According to PET-MAD-S 1.6 (machine-learned potential), tetragonal V₅Se₄ (I4/m) ((001)-plane biaxial strain: +2.25%) has an E_strain of 10.22 meV atom⁻¹ and a mean in-plane stress (negative in compression) of 4.514 GPa.
At the PET-MAD-S 1.6 (machine-learned potential) level, rhombohedral ScZr₂Rh₄Zn (R3̄m) ((112̄0)-plane biaxial strain: -3%) shows an E_strain of 23.25 meV atom⁻¹ and a mean in-plane stress (negative in compression) of -8.193 GPa.
At the MACE-MPA-0 (machine-learned potential) level, orthorhombic PdAgCuO₄ (Imma) ((001)-plane biaxial strain: +1%) shows an E_strain of 0.693 meV atom⁻¹ and a mean in-plane stress (negative in compression) of 0.868 GPa.
At the MACE-MPA-0 (machine-learned potential) level, tetragonal Tl₂CuCl₂Br₂ (I4/mmm) ((110)-plane biaxial strain: +2%) shows an E_strain of 1.863 meV atom⁻¹ and a mean in-plane stress (negative in compression) of 0.451 GPa.
According to PET-OMat-S+D3(BJ) (machine-learned potential), trigonal Hf₃Br₂Cl₄ (P3m1) ((0001)-plane biaxial strain: -1.5%) has an E_strain of 4.534 meV atom⁻¹ and a mean in-plane stress (negative in compression) of -2.332 GPa.
According to MACE-MPA-0+D3(BJ) (machine-learned potential), trigonal CdAl₂SnO₆ (P3̄m1) ((0001)-plane biaxial strain: -2%) has an E_strain of 6.001 meV atom⁻¹ and a mean in-plane stress (negative in compression) of -4.568 GPa.
At the Stillinger-Weber (force field) level, monoclinic HgZn₃SSe₃ (Cm) ((001)-plane biaxial strain: +1.2%) shows an E_strain of 2.127 meV atom⁻¹ and a mean in-plane stress (negative in compression) of 1.212 GPa.
At the SevenNet-l3i5 (machine-learned potential) level, hexagonal Sc₃RuCoGa₄ (P6̄) ((0001)-plane biaxial strain: -2.4%) shows an E_strain of 8.854 meV atom⁻¹ and a mean in-plane stress (negative in compression) of -3.316 GPa.